Calculated properties

With r²SCAN+rVV10, we obtain for Pca2₁ ZrO2:N (3.12% anion-site substitution, 1.56% of O sites vacant for charge compensation) ((111) film, -2% biaxial strain, Zr32O61N2 supercell, uniform switching with O crossing the cation planes via Pbcm) a mean anion displacement relative to the cations of 0.706 Å and an anion effective charge Z_eff averaged over its displacement of -2.00 e. With ωB97M-V/SMD//B3LYP-D4 with no outer waters, we obtain for the [VF4(OH)(H2O)]⁻ anion in water (doublet state, octahedral geometry) an energy of the highest occupied molecular orbital of -9.982 eV, an orbital energy of the possibly diffuse LUMO of -0.461 eV, a continuum solvation energy of -291.9 kJ mol⁻¹ and a total dipole moment (COM origin) of 6.16 D. With ωB97M-V/SMD//B3LYP-D4 with no outer waters, we obtain for the aqueous conversion of [Cr(C2H5O7P2)(OH)(H2O)3]⁻ (octahedral, quartet, ligand bound by 2 phosphoryl O, protonated at alcohol O and phosphoryl O) to [Cr(C2H4O7P2)(H2O)4]⁻ (octahedral, quartet, ligand bound by 2 phosphoryl O, protonated at alcohol O) (balanced by liquid water; ligand, in any protonation state: 1-hydroxyethane-1,1-diphosphonate) (remark: not checked against measurements) a Gibbs energy change under standard-state conditions at 25 °C of 4.9 kJ mol⁻¹. With r²SCAN, we obtain for an O atom (bonded to 2 In and 2 Zn; 3.75 Å from the defect) at an O vacancy holding two H (charge 0; as two H on metals; the missing O was bonded to 4 In; nearest metals In at 2.1 Å, In at 2.2 Å, In at 2.5 Å, In at 2.5 Å and Ga at 3.6 Å) in amorphous In-Ga-Zn-O (In:Ga:Zn = 3:1:2) (remark: not checked against measurements; a learned potential made the glass; with the core hole its sign may differ) an initial-state contribution to the O 1s binding energy shift from the average over O atoms in the defect-free film of 0.25 eV and a ΔEB(O 1s, initial state) with respect to the same site in the defect-free cell of 0.30 eV. Calculations on the aqueous oxidation of the Si-Sb bond of SiH2(OH)-SbH2 (a cluster model of antimony-doped silicon) by H2O2 with F⁻ (extra explicit H2O: 3, etchant: 1 M and preassociated, oxidation: multistep) with ωB97M-V/SMD//B3LYP-D4 (remark: this method missed its lab check; the vibrations don't confirm a saddle) yield a Gibbs free energy change ΔG on going from the separated reactants to the second TS (Si–Sb scission) at 25 °C of 53.4 kJ mol⁻¹. Calculations on one impact of a neutral 25 eV Ar atom on (100)-oriented silicon with 16.9 × 10¹⁴ fluorine atoms/cm² added to its bare p(2×2) asymmetric-dimer surface (at normal incidence onto a 0 K slab, aimed 0.1 Å from the highest Si, flight line 1.43 Å from F (height 0.7 Å above the top) and 1.53 Å from F (height 0.7 Å above the top)) with r²SCAN molecular dynamics (remark: not checked against measurements; one trajectory, not a mean) yield an outgoing angle of the reflected argon atom with respect to the surface normal of 19 deg, a total scattering angle of reflected Ar with respect to the incident beam direction of 161 deg and an exit angle of the SiF2 ejected from the front (from the normal) of 17 degrees. Calculations on thermal (plasma-free) ALD of Ru on Ru(10-15), Ru(chd)(CO)3 + NH3 chemistry (doses: 10 Pa for 2 s then 100 Pa for 10 s, with 5 s purges, chd: 1,3-cyclohexadiene) with a mean-field microkinetic model on r²SCAN+rVV10//rev-vdW-DF2 (worse than guessing on published processes) (remark: this model missed its lab check; every site acts as a step edge in the model; the precursor already loosens a ligand as it lands; the model has no sink for the precursor's carbon, so any that stays limits growth; unlimited, CVD-like growth from an endless supply of gas, with solid C favoured) yield a net number of Ru atoms deposited per unit area per cycle at 400 °C of 570 atoms/nm². Calculations on an ordered monolayer of the amine C8H19N (R-NH2 → RNH2*, R = octyl) on pristine tetragonal W2N (001), isostructural with β-Mo2N (5.46 molecules/nm², 1 per cell) with BEEF-vdW on rev-vdW-DF2 geometries (remark: not checked against measurements; the uncoated surface has a lower, rebuilt form) yield a reaction energy per molecule relative to the uncoated surface and gas-phase molecules (negative = favorable) of -1.32 eV. With GGA-PBEsol, we obtain for a foreign Ru atom on the (111) crystal face of cubic Rh (Fm-3m) (ruthenium adatom in a threefold fcc hollow of the terrace, coverage of one atom per 8.0 Å of step, on unreconstructed vicinal (332) with terraces of width 12.3 Å and close-packed B steps exposing triangular microfacets) a μ(Ru) of 0.6 Bohr magnetons. Calculations on 4-layer GaS with AbbA BccB CbbC BccB stacking (sites labeled bottom to top, uppercase for anions and lowercase for cations) with HSE06-D3(BJ) on r²SCAN+rVV10 geometries (remark: not checked against measurements) yield a potential step ΔV (upper minus lower vacuum) of -7.3 mV and an out-of-plane dipole moment per unit area P_2D (positive upward) of -0.065 pC/m. Calculations on OH⁻ cleavage of the Si–H bond of SiH(NH2)2–H in water, a hydrogen-rich nitride or polysilazane cluster model (3 additional explicit waters, etchant concentration 1 mol/L, associative mechanism, alternative to the lowest-energy path located) with ωB97M-V/C-PCM//B3LYP-D4 (remark: this method missed its lab check) yield a Gibbs free energy of activation ΔG‡ at 25 °C for the greatest climb from the reactants or any previously reached minimum of 67.2 kJ mol⁻¹. With rev-vdW-DF2, we obtain for an ordered monolayer of the phosphonic acid C6H7O3P (R-PO(OH)2 → RPO3H* + ½ H2, R = phenyl) on bare WC(0001), ending in W (remark: this kind of calculation missed its lab check) a packing density with the lowest energy per molecule among 3.42, 3.9 and 4.55 of 4.55 molecules/nm².